Task: estimate the r2SCAN result for hexagonal Y3NiAlS7 (space group #173).
Answer: cell parameter a 9.563 angstrom and c 6.161 angstrom